Calculated properties

Crystal; Symmetry; Method; Result
rhombohedral ordered ScSe₀.₅S₀.₅; R3m; HSE06; density of states within about 0.2 eV of the Fermi energy 0.136 states/eV per atom
Cr3Fe2Al6; Immm; MACE-MPA-0 (machine-learned potential); E_form -0.04 eV atom⁻¹
RhPt2Al4; R-3m; r2SCAN; volume 15.1 Å3/atom
CoPt3Ni3; Imm2; r2SCAN; "a-axis length 2.666 angstrom; length of lattice vector b 3.606 angstrom; c-axis lattice parameter 18.74 angstrom; mass density 15.12 g/cc; mean nearest-neighbour (NN) spacing 2.506 angstrom; Pt–neighbour distance averaged over the 12 closest atoms 2.675 angstrom"